Compound & Symmetry & Theory & Remark & net magnetization [μB/atom] \\
\hline
Rh5AuGa4 & No. 123 & r2SCAN & - & 0.0 \\
Cu2VO5 & No. 58 & HSE06 & the magnetic order is undecided & 0.0 \\
RhSbAs & No. 14 & r2SCANh & - & 0.0 \\
RbBr4 & No. 1 & r2SCAN+rVV10 & - & 0.0 \\